First-principles data

o-HfO₂ [Pca2₁], vacancy-Si pair (v_O–Si_Hf), charge +1, spin 1/2, on the O site with 4 Hf at a mean 2.18 Å, about C1 symmetry, nucleus: Hf with 6 O at 2.02 to 2.26 Å, with the most spin / HSE06 (remark: the electron may be partly the host's own) / net spin on the atom (in its Voronoi cell): 0.299 electrons / net s spin on the atom (in its PAW sphere): 0.005 electrons / net p spin on the atom (in its PAW sphere): 0.007 electrons / net d spin on the atom (in its PAW sphere): 0.156 electrons